Calculated properties

With r²SCAN+rVV10, we obtain for the reaction [C2H3O2]* + Ru(chd)(CO)3 → [C2H3O2]Ru(chd)(CO)2* + CO (Ru(chd)(CO)3 = tricarbonyl(1,3-cyclohexadiene)ruthenium) at a full inhibitor layer of acetic acid (bound by AcOH + OH* → C2H3O2* + H2O; 0.7 per nm²) on methylated amorphous SiO2 (a model of SiOCH), with 2.8 Si-CH3 and 1.4 OH per nm² (1.45 nm² cell) (remark: an unconfirmed saddle; one patch of a glass that a learned potential made; the slab may have a lower form) a Bader charge of the reacting O atom at the transition state of -1.23 e, a Bader charge of the reacting Ru atom at the transition state of 0.82 e and a Bader charge of the reacting C atom at the transition state of 1.15 e. With r²SCAN+rVV10, we obtain for the reaction O-H* + MoCl5 → O-MoCl4* + HCl at a full inhibitor layer of CF3C2H4SH (bound by CF3C2H4SH + OH* → C3H4SF3* + H2O; 2.7 per nm²) on a-Al2O3 slab with 7.2 surface OH per nm² (simulation cell cross-section 1.11 nm²) (remark: an unconfirmed saddle; one patch of a glass that a learned potential made; other bonds change too; the slab has a lower form) a Bader charge of the reacting O atom at the transition state of -1.25 e, a Bader charge of the reacting H atom at the transition state of 0.48 e, a Bader charge of the reacting Mo atom at the transition state of 2.18 e and a Bader charge of the reacting Cl atom at the transition state of -0.54 e. With r²SCAN+rVV10, we obtain for the reaction OH* + CF3C2H4SH → C3H4F3S* + H2O on a-HfO2 slab with 6.7 surface OH per nm² (simulation cell cross-section 1.19 nm²) (remark: one patch of a glass that a learned potential made) a Bader charge of the reacting O atom at the transition state of -1.22 e, a Bader charge of the reacting S atom at the transition state of -0.47 e and a Bader charge of the reacting H atom at the transition state of 0.46 e.